Calculated properties

## clean TiN(100) surface, tris(acetylacetonato)iridium adsorbed, 1.78 nm² cell
r2SCAN+rVV10 results
remark: not checked against measurements; the adsorbed molecule has a nearly broken bond
molecular adsorption energy (negative if bound): -3.85 eV